Calculated properties

1. Ag9Zn2Ga in P4/mmm: r²SCAN product of resistivity and electron mean free path along the least favourable axis 10.9 ×10⁻¹⁶ Ω m²
2. LiNiGeO₄ in Imma: r2SCAN+U saturation magnetization 0.17 T
3. Ca₂NiGa in R3m: r2SCAN+rVV10 density of states at the Fermi energy 0.79 per eV per atom
4. HgBiAs in Cmcm: r2SCAN+rVV10 product of resistivity and electron mean free path along the least favourable axis 41.0 ×10⁻¹⁶ Ω m²
5. HfB₁₂ in Fm3̄m: r²SCAN bare intraband plasma frequency ħω_p 6.75 eV, lowest plasmon energy 2.06 eV, width of the transparency window above the plasmon 0.00 eV, −Re(ε)/Im(ε) at a wavelength of 633 nm 0.70, solar absorptivity of the opaque material 40 %, visible light transmission (VLT) through a 10 nm film 68 %
6. Ti₂Pd₂Zn₃ in C2/m: r²SCAN CIELAB lightness L* 78, a* 0.00, CIE 1976 b* coordinate 11, CIELAB chroma C* 11
7. Ti₃NTe in Cmcm: r²SCAN density of states at the Fermi energy including spin-orbit interaction 0.77 per eV per atom
8. Y2AuZn3 in Fmmm: r²SCAN average volume per atom 20.2 Å³/atom
9. BS in R3m: HSE theoretical Eg^dir 4.24 eV, theoretical Eg^SOC 2.94 eV; vs measured: BS (rhombohedral (r-BS), R-3m): optical gap 3.1 eV (powder, absorption onset at 400 nm, p-type, UV-vis absorption)
10. C₇H₁₆N₆O₃ in P1̄: r2SCAN+rVV10 ⟨q_Bader⟩(C) 0.65 e, ⟨q_Bader⟩(H) 0.34 e, ⟨q_Bader⟩(O) -1.26 e, ⟨q_Bader⟩(N) -1.02 e
11. CuMoF₆ in P1̄: r2SCAN+U Cu 3d electron count per atom (filled states) 9.1, occupied Cu 3d band center relative to the valence band maximum -2.15 eV, Mo 4d electron count per atom (filled states) 3.4, occupied Mo 4d band center relative to the valence band maximum -4.07 eV, F 2p electron count per atom (filled states) 5.6, occupied F 2p band center relative to the valence band maximum -4.66 eV
12. skutterudite Co2Ge3Te3 in R-3: r2SCAN + spin-orbit coupling valence-band spin splitting 0.00 meV, valence-band spin-splitting constant 0.00 eV Å, spin splitting of the conduction band 0.00 meV, spin-splitting coefficient αCB 0.00 eV Å